hydroxylated monoclinic HfO2(-111), with 2.3 terminal OH and 2.3 bridging OH per nm², surface Hf atom (bonded to 6 O, and to Cl of the adsorbate; 1.9 Å below the adsorbate-free surface's top heavy atom) beside intact adsorbed Cl2, coverage 0.76 per nm² | r2SCAN ΔSCF on r2SCAN+rVV10 geometries (remark: its lab check passed, but had no case like this; its calibration, in a metal, may not carry over; less sure for a transition metal in a compound) | Hf 4f7/2 binding energy (referenced to the vacuum level of the adsorbate-free surface, calibrated to one measured line): 21.52 eV
dried non-crystalline SiO₂ with strained, surface-exposed Si and free OH at an areal density of 1.4 nm⁻², Hf atom (in Br3Hf; bonded to 3 Br, and to 2 O of the surface) of reacted HfBr4 (split into Br3Hf (on O and Si) and Br (on Si)), coverage 0.69 per nm² | PBEsol ΔSCF on r2SCAN+rVV10 geometries (remark: its lab check passed, but had no case like this; one small patch, and a learned potential made the glass; the surface is metastable, as it has a lower form; its calibration, in a metal, may not carry over; other products may be lower; less sure for a transition metal in a compound) | Hf 4f7/2 binding energy (referenced to the vacuum level of the adsorbate-free surface, calibrated to one measured line): 22.39 eV